Calculated properties

Calculations on a Mo substitutional on Zr (Mo_Zr) in monoclinic ZrO2 (space group P21/c, #14) (charge state -1, total spin 3/2, approximate point group C1) with DFT-HSE06 yield a net spin on all the Mo atoms of 2.44 electrons, a net spin on all the O atoms of 0.48 electrons and a net spin on all the Zr atoms of 0.08 electrons.